First-principles data

When the Pt-Zn compound Pt5Zn3 [#55] is calculated with DFT-r2SCAN, the density is 16.76 g/cm³, the mean distance to the nearest neighbour is 2.638 Å, the lattice constant a is 5.432 Å, the lattice constant b is 10.78 Å, the lattice constant c is 3.962 Å and the mean distance from the Zn site to its 12 nearest neighbours is 2.741 Å.